Crystal	Symmetry	Method	Remark	Volume [Å³ per atom]
WMoSc2Mg2O8	C2/m	r2SCAN+D3(BJ)	not the ground state; doubtful: the cells may be in different spin or electronic states, so their differences needn't come from the stated change	11.5
TaLiN2	R-3m	rSCAN	-	10.4